Relaxed structures from a DFT study of SiH3SiH2SiH2 adsorbed on Si-terminated CoSi2(111) precovered with 1.8 PF3 per nm²

They can include metastable forms and reference structures, such as a clean host or a free molecule. Learned potentials proposed many of the starting structures, and made any amorphous part.

A slab (Co36F6H7P2Si75), relaxed in rev-vdW-DF2 with the first 54 atoms held:
126
Lattice="11.3475 0 0 -5.6737 9.8272 0 0 0 30" pbc="T T F"
Si 0 2.184 6
Si 3.783 2.184 6
Si 7.565 2.184 6
Si -1.891 5.46 6
Si 1.891 5.46 6
Si 5.674 5.46 6
Si -3.782 8.735 6
Si 0 8.735 6
Si 3.783 8.735 6
Co 1.891 1.092 6.772
Co 5.674 1.092 6.772
Co 9.456 1.092 6.772
Co 0 4.368 6.772
Co 3.783 4.368 6.772
Co 7.565 4.368 6.772
Co -1.891 7.643 6.772
Co 1.891 7.643 6.772
Co 5.674 7.643 6.772
Si 0 0 7.544
Si 3.783 0 7.544
Si 7.565 0 7.544
Si -1.891 3.276 7.544
Si 1.891 3.276 7.544
Si 5.674 3.276 7.544
Si -3.783 6.552 7.544
Si 0 6.552 7.544
Si 3.783 6.552 7.544
Si 1.891 1.092 9.088
Si 5.674 1.092 9.088
Si 9.456 1.092 9.088
Si 0 4.368 9.088
Si 3.783 4.368 9.088
Si 7.565 4.368 9.088
Si -1.891 7.643 9.088
Si 1.891 7.643 9.088
Si 5.674 7.643 9.088
Co 0 0 9.861
Co 3.783 0 9.861
Co 7.565 0 9.861
Co -1.891 3.276 9.861
Co 1.891 3.276 9.861
Co 5.674 3.276 9.861
Co -3.783 6.552 9.861
Co 0 6.552 9.861
Co 3.783 6.552 9.861
Si 0 2.184 10.633
Si 3.783 2.184 10.633
Si 7.565 2.184 10.633
Si -1.891 5.46 10.633
Si 1.891 5.46 10.633
Si 5.674 5.46 10.633
Si -3.782 8.735 10.633
Si 0 8.735 10.633
Si 3.783 8.735 10.633
Si 7.571 0.019 12.181
Si -1.875 3.265 12.173
Si 1.899 3.293 12.182
Si 5.671 3.268 12.173
Si -0.017 6.536 12.179
Si 3.81 6.537 12.179
Si -3.779 6.563 12.173
Si -1.868 9.813 12.183
Si 5.66 9.813 12.184
Co 0.02 2.173 12.935
Co 3.778 2.172 12.933
Co -3.778 8.746 12.935
Co 7.571 2.209 12.96
Co -1.917 5.443 12.957
Co 5.706 5.445 12.958
Co 1.897 5.486 12.957
Co 0.03 8.716 12.954
Co 3.763 8.716 12.958
Si 1.894 1.095 13.728
Si 5.675 1.09 13.691
Si 9.461 1.089 13.69
Si 0.001 4.365 13.678
Si 3.786 4.365 13.683
Si 7.563 4.365 13.75
Si -1.891 7.644 13.692
Si 5.676 7.643 13.698
Si 1.892 7.646 13.756
Si 0.036 2.174 15.23
Si 3.746 2.174 15.221
Si -3.789 8.78 15.223
Si 7.556 2.242 15.257
Si -1.954 5.435 15.252
Si 5.714 5.434 15.256
Si 1.881 5.526 15.258
Si 0.032 8.717 15.257
Si 3.739 8.72 15.263
Co 5.663 1.094 15.989
Co 9.452 1.098 15.985
Co -0.015 4.381 15.964
Co 3.77 4.378 15.972
Co -1.902 7.646 15.991
Co 5.668 7.646 16.002
Co 1.893 1.101 16.166
Co 7.552 4.367 16.402
Co 1.882 7.654 16.397
Si -1.8 3.227 16.645
Si -0.102 6.501 16.641
Si -1.86 9.798 16.645
Si 5.631 9.806 16.633
Si 7.558 0.118 16.653
Si 5.558 3.224 16.652
Si 1.87 3.366 16.686
Si 3.863 6.501 16.653
Si -3.79 6.661 16.657
Si 2.045 1.559 18.389
H 1.774 3.194 18.421
P 7.563 4.342 18.461
P 1.856 7.654 18.46
H 3.408 1.666 19.023
F 7.586 2.965 19.246
F -2.608 5.033 19.27
F 6.373 4.997 19.28
F 1.879 6.283 19.258
F 0.652 8.31 19.254
F 3.017 8.361 19.276
H -3.646 7.988 19.389
H 10.463 1.1 19.56
Si 0.514 0.878 20.037
H 5.469 7.572 20.271
Si -4.663 8.423 20.397
H 0.745 1.679 21.28
H -4.075 8.265 21.761

A slab (Co36F6H7P2Si75), relaxed in rev-vdW-DF2 with the first 54 atoms held:
126
Lattice="11.3475 0 0 -5.6737 9.8272 0 0 0 30" pbc="T T F"
Si 0 2.184 6
Si 3.783 2.184 6
Si 7.565 2.184 6
Si -1.891 5.46 6
Si 1.891 5.46 6
Si 5.674 5.46 6
Si -3.782 8.735 6
Si 0 8.735 6
Si 3.783 8.735 6
Co 1.891 1.092 6.772
Co 5.674 1.092 6.772
Co 9.456 1.092 6.772
Co 0 4.368 6.772
Co 3.783 4.368 6.772
Co 7.565 4.368 6.772
Co -1.891 7.643 6.772
Co 1.891 7.643 6.772
Co 5.674 7.643 6.772
Si 0 0 7.544
Si 3.783 0 7.544
Si 7.565 0 7.544
Si -1.891 3.276 7.544
Si 1.891 3.276 7.544
Si 5.674 3.276 7.544
Si -3.783 6.552 7.544
Si 0 6.552 7.544
Si 3.783 6.552 7.544
Si 1.891 1.092 9.088
Si 5.674 1.092 9.088
Si 9.456 1.092 9.088
Si 0 4.368 9.088
Si 3.783 4.368 9.088
Si 7.565 4.368 9.088
Si -1.891 7.643 9.088
Si 1.891 7.643 9.088
Si 5.674 7.643 9.088
Co 0 0 9.861
Co 3.783 0 9.861
Co 7.565 0 9.861
Co -1.891 3.276 9.861
Co 1.891 3.276 9.861
Co 5.674 3.276 9.861
Co -3.783 6.552 9.861
Co 0 6.552 9.861
Co 3.783 6.552 9.861
Si 0 2.184 10.633
Si 3.783 2.184 10.633
Si 7.565 2.184 10.633
Si -1.891 5.46 10.633
Si 1.891 5.46 10.633
Si 5.674 5.46 10.633
Si -3.782 8.735 10.633
Si 0 8.735 10.633
Si 3.783 8.735 10.633
Si 0.007 0.021 12.184
Si 1.916 3.263 12.179
Si 5.678 3.279 12.174
Si 9.443 3.263 12.179
Si -3.757 6.538 12.184
Si 3.767 6.536 12.184
Si 0.006 6.572 12.18
Si -1.892 9.819 12.174
Si 1.904 9.818 12.173
Co 5.679 5.464 12.927
Co -3.784 8.728 12.928
Co 3.796 8.727 12.926
Co 0.006 2.214 12.959
Co 3.811 2.165 12.961
Co 7.545 2.165 12.96
Co -1.859 5.443 12.957
Co 1.869 5.442 12.96
Co 0.006 8.762 12.966
Si 1.893 1.089 13.694
Si 9.459 1.089 13.689
Si 3.784 4.367 13.691
Si 7.567 4.367 13.687
Si -1.89 7.643 13.696
Si 1.896 7.643 13.698
Si 5.675 7.643 13.709
Si 5.673 1.092 13.752
Si 0.001 4.369 13.761
Si 5.665 5.502 15.214
Si -3.821 8.722 15.214
Si 3.807 8.723 15.211
Si -0.008 2.234 15.261
Si 3.82 2.157 15.258
Si 7.511 2.158 15.256
Si -1.86 5.445 15.261
Si 1.847 5.446 15.264
Si -0.007 8.799 15.265
Co 1.879 1.096 15.995
Co 9.448 1.098 15.987
Co 3.775 4.373 15.989
Co 7.557 4.374 15.983
Co -1.902 7.65 15.998
Co 1.887 7.651 16.001
Co 5.664 7.648 16.116
Co 5.664 1.1 16.407
Co -0.009 4.375 16.402
Si -0.013 0.042 16.635
Si 9.354 3.228 16.647
Si 5.666 3.391 16.641
Si -3.759 6.536 16.639
Si 3.742 6.535 16.643
Si 1.973 3.231 16.651
Si -0.008 6.665 16.653
Si -2.001 9.777 16.664
Si 1.983 9.78 16.663
P 5.663 1.098 18.471
P -0.023 4.373 18.468
Si 5.631 7.741 18.49
H -4.457 8.375 19.035
H 4.509 8.608 19.017
H 5.826 4.537 19.052
F 4.481 1.787 19.268
F 6.85 1.78 19.267
F -0.02 3.003 19.26
F -1.214 5.051 19.26
F 1.156 5.06 19.27
F -0.014 9.559 19.268
Si 5.373 5.765 19.786
H 3.931 5.579 20.143
H -3.196 6.183 21.207
Si 6.738 6.052 21.673
H 6.35 7.3 22.395
H 6.636 4.894 22.611

A slab (Co36F6H7P2Si75), relaxed in rev-vdW-DF2 with the first 54 atoms held:
126
Lattice="11.3475 0 0 -5.6737 9.8272 0 0 0 30" pbc="T T F"
Si 0 2.184 6
Si 3.783 2.184 6
Si 7.565 2.184 6
Si -1.891 5.46 6
Si 1.891 5.46 6
Si 5.674 5.46 6
Si -3.782 8.735 6
Si 0 8.735 6
Si 3.783 8.735 6
Co 1.891 1.092 6.772
Co 5.674 1.092 6.772
Co 9.456 1.092 6.772
Co 0 4.368 6.772
Co 3.783 4.368 6.772
Co 7.565 4.368 6.772
Co -1.891 7.643 6.772
Co 1.891 7.643 6.772
Co 5.674 7.643 6.772
Si 0 0 7.544
Si 3.783 0 7.544
Si 7.565 0 7.544
Si -1.891 3.276 7.544
Si 1.891 3.276 7.544
Si 5.674 3.276 7.544
Si -3.783 6.552 7.544
Si 0 6.552 7.544
Si 3.783 6.552 7.544
Si 1.891 1.092 9.088
Si 5.674 1.092 9.088
Si 9.456 1.092 9.088
Si 0 4.368 9.088
Si 3.783 4.368 9.088
Si 7.565 4.368 9.088
Si -1.891 7.643 9.088
Si 1.891 7.643 9.088
Si 5.674 7.643 9.088
Co 0 0 9.861
Co 3.783 0 9.861
Co 7.565 0 9.861
Co -1.891 3.276 9.861
Co 1.891 3.276 9.861
Co 5.674 3.276 9.861
Co -3.783 6.552 9.861
Co 0 6.552 9.861
Co 3.783 6.552 9.861
Si 0 2.184 10.633
Si 3.783 2.184 10.633
Si 7.565 2.184 10.633
Si -1.891 5.46 10.633
Si 1.891 5.46 10.633
Si 5.674 5.46 10.633
Si -3.782 8.735 10.633
Si 0 8.735 10.633
Si 3.783 8.735 10.633
Si 7.567 0.009 12.174
Si -1.871 3.265 12.183
Si 1.895 3.3 12.179
Si 5.659 3.263 12.184
Si -0.006 6.547 12.174
Si 3.798 6.543 12.172
Si -3.779 6.573 12.183
Si -1.868 9.814 12.181
Si 5.654 9.812 12.18
Co 7.568 2.197 12.935
Co -1.9 5.453 12.933
Co 5.688 5.452 12.931
Co 0.027 2.168 12.953
Co 3.758 2.169 12.956
Co 1.899 5.491 12.959
Co 0.027 8.72 12.96
Co 3.759 8.714 12.96
Co -3.782 8.765 12.956
Si 5.673 1.095 13.692
Si 9.454 1.091 13.681
Si -0.001 4.37 13.679
Si 3.784 4.368 13.697
Si 7.566 4.368 13.726
Si -1.893 7.644 13.693
Si 5.674 7.643 13.696
Si 1.891 1.092 13.757
Si 1.887 7.646 13.752
Si 7.562 2.23 15.229
Si -1.932 5.447 15.223
Si 5.697 5.449 15.216
Si 0.042 2.159 15.255
Si 3.736 2.168 15.261
Si 1.881 5.524 15.256
Si 0.037 8.713 15.258
Si 3.72 8.71 15.258
Si -3.794 8.786 15.261
Co 5.665 1.101 15.989
Co 9.45 1.094 15.968
Co -0.008 4.371 15.965
Co 3.771 4.376 15.999
Co -1.906 7.65 15.99
Co 5.659 7.65 15.998
Co 7.554 4.379 16.159
Co 1.882 1.099 16.398
Co 1.876 7.648 16.403
Si 5.618 3.266 16.63
Si 1.875 3.392 16.644
Si -3.803 6.61 16.641
Si 5.568 9.783 16.645
Si 7.558 0.121 16.652
Si -1.836 3.24 16.687
Si -0.115 6.496 16.652
Si 3.866 6.502 16.666
Si -1.806 9.78 16.66
H 9.344 3.293 18.395
Si 7.973 4.254 18.381
P 1.864 1.11 18.462
P 1.872 7.642 18.463
H -2.661 5.385 19.076
F 0.673 1.807 19.247
F 3.042 1.794 19.272
F 1.832 6.276 19.265
F 3.073 8.29 19.27
F 0.709 8.361 19.266
F -3.824 9.577 19.274
H 5.879 2.067 19.469
Si 6.883 3.001 20.063
H 9.288 0.979 20.241
H 6.177 3.995 20.933
Si 8.574 1.853 21.216
H 9.534 2.853 21.769
H 8.024 1.025 22.329

A slab (Co36F6H7P2Si75), relaxed in rev-vdW-DF2 with the first 54 atoms held:
126
Lattice="11.3475 0 0 -5.6737 9.8272 0 0 0 30" pbc="T T F"
Si 0 2.184 6
Si 3.783 2.184 6
Si 7.565 2.184 6
Si -1.891 5.46 6
Si 1.891 5.46 6
Si 5.674 5.46 6
Si -3.782 8.735 6
Si 0 8.735 6
Si 3.783 8.735 6
Co 1.891 1.092 6.772
Co 5.674 1.092 6.772
Co 9.456 1.092 6.772
Co 0 4.368 6.772
Co 3.783 4.368 6.772
Co 7.565 4.368 6.772
Co -1.891 7.643 6.772
Co 1.891 7.643 6.772
Co 5.674 7.643 6.772
Si 0 0 7.544
Si 3.783 0 7.544
Si 7.565 0 7.544
Si -1.891 3.276 7.544
Si 1.891 3.276 7.544
Si 5.674 3.276 7.544
Si -3.783 6.552 7.544
Si 0 6.552 7.544
Si 3.783 6.552 7.544
Si 1.891 1.092 9.088
Si 5.674 1.092 9.088
Si 9.456 1.092 9.088
Si 0 4.368 9.088
Si 3.783 4.368 9.088
Si 7.565 4.368 9.088
Si -1.891 7.643 9.088
Si 1.891 7.643 9.088
Si 5.674 7.643 9.088
Co 0 0 9.861
Co 3.783 0 9.861
Co 7.565 0 9.861
Co -1.891 3.276 9.861
Co 1.891 3.276 9.861
Co 5.674 3.276 9.861
Co -3.783 6.552 9.861
Co 0 6.552 9.861
Co 3.783 6.552 9.861
Si 0 2.184 10.633
Si 3.783 2.184 10.633
Si 7.565 2.184 10.633
Si -1.891 5.46 10.633
Si 1.891 5.46 10.633
Si 5.674 5.46 10.633
Si -3.782 8.735 10.633
Si 0 8.735 10.633
Si 3.783 8.735 10.633
Si 7.57 0.023 12.179
Si -1.876 3.269 12.173
Si 1.897 3.295 12.183
Si 5.667 3.266 12.172
Si -0.014 6.537 12.181
Si 3.81 6.535 12.179
Si -3.777 6.559 12.173
Si -1.866 9.814 12.184
Si 5.663 9.814 12.182
Co 0.018 2.175 12.933
Co 3.777 2.175 12.932
Co -3.775 8.746 12.935
Co 7.566 2.214 12.959
Co -1.911 5.443 12.962
Co 5.705 5.437 12.957
Co 1.898 5.487 12.957
Co 0.033 8.72 12.956
Co 3.763 8.718 12.957
Si 1.89 1.091 13.725
Si 5.674 1.091 13.696
Si 9.46 1.093 13.678
Si 0.005 4.366 13.693
Si 3.784 4.366 13.696
Si -1.888 7.645 13.692
Si 5.678 7.641 13.68
Si 7.568 4.369 13.751
Si 1.89 7.641 13.756
Si 0.023 2.168 15.223
Si 3.743 2.171 15.217
Si -3.797 8.778 15.227
Si 7.557 2.247 15.255
Si -1.945 5.436 15.259
Si 5.718 5.432 15.255
Si 1.884 5.508 15.261
Si 0.031 8.715 15.259
Si 3.722 8.71 15.258
Co 5.665 1.097 15.999
Co 9.443 1.095 15.964
Co -0.005 4.371 15.991
Co 3.777 4.372 15.999
Co 5.66 7.643 15.967
Co -1.901 7.651 15.989
Co 1.884 1.1 16.158
Co 7.56 4.371 16.402
Co 1.879 7.647 16.399
Si 7.562 0.114 16.644
Si 1.892 3.33 16.639
Si 3.867 6.506 16.647
Si -3.796 6.669 16.648
Si -1.855 9.816 16.629
Si -1.798 3.219 16.653
Si 5.57 3.224 16.663
Si -0.105 6.501 16.657
Si 5.597 9.79 16.682
H 0.08 0.016 18.389
Si 1.467 0.957 18.38
P 7.56 4.367 18.462
P 1.888 7.662 18.462
H 0.775 2.092 19.088
F 3.077 8.361 19.248
F 7.599 3.002 19.265
F 6.361 5.018 19.269
F -2.622 5.085 19.264
F 1.904 6.302 19.276
F 0.707 8.345 19.27
H -2.166 8.536 19.457
Si -3.141 9.498 20.053
H 5.759 7.529 20.25
H 3.27 0.646 20.918
Si 6.49 8.399 21.216
H 5.551 9.424 21.759
H -4.324 7.571 22.337

A slab (Co36F6H7P2Si75), relaxed in rev-vdW-DF2 with the first 54 atoms held:
126
Lattice="11.3475 0 0 -5.6737 9.8272 0 0 0 30" pbc="T T F"
Si 0 2.184 6
Si 3.783 2.184 6
Si 7.565 2.184 6
Si -1.891 5.46 6
Si 1.891 5.46 6
Si 5.674 5.46 6
Si -3.782 8.735 6
Si 0 8.735 6
Si 3.783 8.735 6
Co 1.891 1.092 6.772
Co 5.674 1.092 6.772
Co 9.456 1.092 6.772
Co 0 4.368 6.772
Co 3.783 4.368 6.772
Co 7.565 4.368 6.772
Co -1.891 7.643 6.772
Co 1.891 7.643 6.772
Co 5.674 7.643 6.772
Si 0 0 7.544
Si 3.783 0 7.544
Si 7.565 0 7.544
Si -1.891 3.276 7.544
Si 1.891 3.276 7.544
Si 5.674 3.276 7.544
Si -3.783 6.552 7.544
Si 0 6.552 7.544
Si 3.783 6.552 7.544
Si 1.891 1.092 9.088
Si 5.674 1.092 9.088
Si 9.456 1.092 9.088
Si 0 4.368 9.088
Si 3.783 4.368 9.088
Si 7.565 4.368 9.088
Si -1.891 7.643 9.088
Si 1.891 7.643 9.088
Si 5.674 7.643 9.088
Co 0 0 9.861
Co 3.783 0 9.861
Co 7.565 0 9.861
Co -1.891 3.276 9.861
Co 1.891 3.276 9.861
Co 5.674 3.276 9.861
Co -3.783 6.552 9.861
Co 0 6.552 9.861
Co 3.783 6.552 9.861
Si 0 2.184 10.633
Si 3.783 2.184 10.633
Si 7.565 2.184 10.633
Si -1.891 5.46 10.633
Si 1.891 5.46 10.633
Si 5.674 5.46 10.633
Si -3.782 8.735 10.633
Si 0 8.735 10.633
Si 3.783 8.735 10.633
Si 3.79 0.026 12.183
Si -1.892 3.294 12.188
Si 1.904 3.269 12.177
Si 5.677 3.27 12.173
Si 0.024 6.548 12.184
Si 3.784 6.547 12.168
Si 7.551 6.539 12.179
Si -5.646 9.818 12.184
Si 1.87 9.816 12.184
Co 0.008 2.182 12.915
Co 7.556 2.178 12.932
Co 3.789 8.733 12.9
Co 3.798 2.209 12.991
Co 1.921 5.441 12.96
Co 5.648 5.442 12.957
Co -1.886 5.491 12.959
Co -3.748 8.721 12.956
Co -0.025 8.731 12.977
Si 1.897 1.092 13.698
Si 5.675 1.096 13.746
Si 9.454 1.093 13.672
Si 0.001 4.368 13.69
Si 7.562 4.368 13.685
Si 1.897 7.645 13.683
Si 5.675 7.645 13.677
Si 3.784 4.367 13.767
Si -1.892 7.646 13.776
Si -0.028 2.17 15.197
Si 7.566 2.182 15.228
Si 5.615 5.465 15.247
Si 3.796 8.764 15.172
Si 3.793 2.25 15.3
Si 1.932 5.433 15.251
Si -1.908 5.491 15.267
Si -3.774 8.724 15.259
Si -0.024 8.732 15.281
Co 1.895 1.099 15.999
Co 9.448 1.094 15.985
Co -0.014 4.373 15.99
Co 7.544 4.381 15.975
Co 1.887 7.644 15.976
Co 5.671 7.661 15.977
Co 5.678 1.087 16.138
Co 3.771 4.382 16.42
Co -1.897 7.646 16.406
Si 3.741 0.076 16.627
Si 9.442 3.275 16.641
Si 0.086 6.502 16.635
Si 3.785 6.693 16.642
Si 1.946 9.788 16.636
Si 11.332 0.018 16.673
Si 1.768 3.223 16.661
Si 5.75 3.299 16.742
Si 7.456 6.501 16.655
Si 5.944 1.366 18.383
H 5.951 3.01 18.468
P 3.576 4.556 18.469
P -1.901 7.585 18.465
H 3.965 8.529 19.02
F 2.377 5.359 19.123
F -1.914 6.207 19.244
H 4.764 1.127 19.274
F 4.737 5.218 19.328
F -0.689 8.232 19.272
F -3.056 8.281 19.294
H 8.866 2.221 19.379
F 3.413 3.262 19.375
Si 7.826 1.244 19.828
Si 3.07 8.928 20.147
H 1.968 7.934 20.294
H 7.263 1.722 21.136
H 3.868 8.966 21.411

A slab (Co36F6H7P2Si75), relaxed in rev-vdW-DF2 with the first 54 atoms held:
126
Lattice="11.3475 0 0 -5.6737 9.8272 0 0 0 30" pbc="T T F"
Si 0 2.184 6
Si 3.783 2.184 6
Si 7.565 2.184 6
Si -1.891 5.46 6
Si 1.891 5.46 6
Si 5.674 5.46 6
Si -3.782 8.735 6
Si 0 8.735 6
Si 3.783 8.735 6
Co 1.891 1.092 6.772
Co 5.674 1.092 6.772
Co 9.456 1.092 6.772
Co 0 4.368 6.772
Co 3.783 4.368 6.772
Co 7.565 4.368 6.772
Co -1.891 7.643 6.772
Co 1.891 7.643 6.772
Co 5.674 7.643 6.772
Si 0 0 7.544
Si 3.783 0 7.544
Si 7.565 0 7.544
Si -1.891 3.276 7.544
Si 1.891 3.276 7.544
Si 5.674 3.276 7.544
Si -3.783 6.552 7.544
Si 0 6.552 7.544
Si 3.783 6.552 7.544
Si 1.891 1.092 9.088
Si 5.674 1.092 9.088
Si 9.456 1.092 9.088
Si 0 4.368 9.088
Si 3.783 4.368 9.088
Si 7.565 4.368 9.088
Si -1.891 7.643 9.088
Si 1.891 7.643 9.088
Si 5.674 7.643 9.088
Co 0 0 9.861
Co 3.783 0 9.861
Co 7.565 0 9.861
Co -1.891 3.276 9.861
Co 1.891 3.276 9.861
Co 5.674 3.276 9.861
Co -3.783 6.552 9.861
Co 0 6.552 9.861
Co 3.783 6.552 9.861
Si 0 2.184 10.633
Si 3.783 2.184 10.633
Si 7.565 2.184 10.633
Si -1.891 5.46 10.633
Si 1.891 5.46 10.633
Si 5.674 5.46 10.633
Si -3.782 8.735 10.633
Si 0 8.735 10.633
Si 3.783 8.735 10.633
Si 5.657 3.25 12.182
Si 1.918 3.258 12.189
Si 9.461 3.252 12.194
Si 3.789 6.542 12.171
Si -3.769 6.572 12.183
Si 0.007 6.576 12.186
Si -5.67 9.822 12.177
Si -1.874 9.821 12.17
Si 1.893 9.823 12.169
Co -1.882 5.462 12.913
Co 1.897 5.461 12.921
Co 5.686 5.45 12.902
Co 3.778 8.72 12.921
Co 3.788 2.139 13.036
Co 0.03 2.164 12.959
Co 7.542 2.164 12.962
Co -3.772 8.764 12.963
Co 0.016 8.762 12.994
Si 9.457 1.082 13.683
Si 0.004 4.366 13.682
Si 3.788 4.369 13.68
Si 7.572 4.367 13.677
Si -1.886 7.646 13.704
Si 1.891 7.637 13.721
Si 5.679 7.643 13.673
Si 1.888 1.087 13.789
Si 5.681 1.088 13.791
Si -1.906 5.468 15.205
Si 1.881 5.491 15.202
Si 5.69 5.486 15.175
Si 3.762 8.693 15.194
Si 0.008 2.179 15.263
Si 7.536 2.188 15.267
Si -3.801 8.755 15.264
Si 0.022 8.754 15.3
Si 3.779 2.158 15.353
Co 9.438 1.087 15.974
Co -0.009 4.374 15.986
Co 3.775 4.378 15.968
Co 7.565 4.38 15.986
Co 5.67 7.646 15.982
Co -1.896 7.663 16.01
Co 1.887 7.631 16.133
Co 1.86 1.101 16.42
Co 5.685 1.121 16.492
Si -1.899 3.29 16.65
Si 5.674 3.428 16.637
Si 3.833 6.525 16.628
Si 1.979 9.798 16.645
Si 5.55 9.764 16.626
Si 1.882 3.406 16.654
Si -0.052 6.522 16.657
Si 7.558 6.549 16.673
Si -1.899 9.746 16.699
P 1.655 1.128 18.478
Si 1.964 7.269 18.5
P 5.866 1.307 18.556
H 1.864 5.799 18.831
H 5.412 5.354 18.994
H 4.415 9.245 19.135
F 7.301 1.426 19.223
F 0.376 1.766 19.158
H 0.782 7.893 19.188
F -4.01 9.598 19.294
F 2.72 1.877 19.376
F 5.236 2.525 19.351
F 5.298 0.174 19.503
Si 3.82 8.031 19.782
Si 5.451 6.362 20.098
H 6.82 6.96 20.143
H 3.279 8.457 21.116
H 5.185 5.649 21.385

A slab (Co36F6P2Si72), relaxed in rev-vdW-DF2 with the first 54 atoms held:
116
Lattice="11.3475 0 0 -5.6737 9.8272 0 0 0 30" pbc="T T F"
Si 0 2.184 6
Si 3.783 2.184 6
Si 7.565 2.184 6
Si -1.891 5.46 6
Si 1.891 5.46 6
Si 5.674 5.46 6
Si -3.782 8.735 6
Si 0 8.735 6
Si 3.783 8.735 6
Co 1.891 1.092 6.772
Co 5.674 1.092 6.772
Co 9.456 1.092 6.772
Co 0 4.368 6.772
Co 3.783 4.368 6.772
Co 7.565 4.368 6.772
Co -1.891 7.643 6.772
Co 1.891 7.643 6.772
Co 5.674 7.643 6.772
Si 0 0 7.544
Si 3.783 0 7.544
Si 7.565 0 7.544
Si -1.891 3.276 7.544
Si 1.891 3.276 7.544
Si 5.674 3.276 7.544
Si -3.783 6.552 7.544
Si 0 6.552 7.544
Si 3.783 6.552 7.544
Si 1.891 1.092 9.088
Si 5.674 1.092 9.088
Si 9.456 1.092 9.088
Si 0 4.368 9.088
Si 3.783 4.368 9.088
Si 7.565 4.368 9.088
Si -1.891 7.643 9.088
Si 1.891 7.643 9.088
Si 5.674 7.643 9.088
Co 0 0 9.861
Co 3.783 0 9.861
Co 7.565 0 9.861
Co -1.891 3.276 9.861
Co 1.891 3.276 9.861
Co 5.674 3.276 9.861
Co -3.783 6.552 9.861
Co 0 6.552 9.861
Co 3.783 6.552 9.861
Si 0 2.184 10.633
Si 3.783 2.184 10.633
Si 7.565 2.184 10.633
Si -1.891 5.46 10.633
Si 1.891 5.46 10.633
Si 5.674 5.46 10.633
Si -3.782 8.735 10.633
Si 0 8.735 10.633
Si 3.783 8.735 10.633
Si 7.576 0.014 12.186
Si -1.877 3.267 12.174
Si 1.905 3.293 12.187
Si 5.686 3.269 12.174
Si -3.771 6.544 12.174
Si -0.007 6.534 12.186
Si 3.813 6.534 12.186
Si -1.859 9.808 12.188
Si 5.665 9.806 12.187
Co 0.013 2.176 12.916
Co 3.795 2.177 12.917
Co -3.77 8.728 12.917
Co 7.577 2.207 12.962
Co -1.906 5.437 12.962
Co 5.709 5.439 12.961
Co 1.902 5.486 12.963
Co 0.038 8.713 12.962
Co 3.765 8.712 12.963
Si 1.899 1.087 13.681
Si 5.682 1.089 13.694
Si 9.465 1.089 13.694
Si 0.007 4.362 13.694
Si 3.791 4.363 13.695
Si -1.885 7.637 13.694
Si 5.682 7.638 13.696
Si 7.57 4.364 13.761
Si 1.897 7.64 13.789
Si 0.023 2.17 15.206
Si 3.758 2.17 15.206
Si -3.783 8.763 15.206
Si 7.563 2.243 15.265
Si -1.944 5.431 15.265
Si 5.723 5.43 15.263
Si 1.889 5.481 15.275
Si 0.019 8.724 15.274
Si 3.763 8.725 15.275
Co 1.889 1.093 16.001
Co 5.672 1.092 15.992
Co 9.453 1.094 15.991
Co -0.004 4.369 15.991
Co 3.78 4.368 15.992
Co -1.893 7.644 15.992
Co 5.671 7.644 15.993
Co 7.561 4.369 16.391
Co 1.888 7.644 16.391
Si 7.562 0.108 16.646
Si -0.095 6.499 16.645
Si 3.869 6.501 16.646
Si 0.003 0.007 16.673
Si 3.77 0.006 16.674
Si -1.795 3.22 16.668
Si 5.569 3.218 16.668
Si 1.886 3.269 16.673
Si -3.786 6.67 16.668
P 7.557 4.37 18.459
P 1.882 7.646 18.46
F 7.558 3.002 19.253
F -2.607 5.053 19.255
F 6.373 5.052 19.255
F 1.882 6.278 19.253
F 0.697 8.329 19.253
F 3.066 8.33 19.255
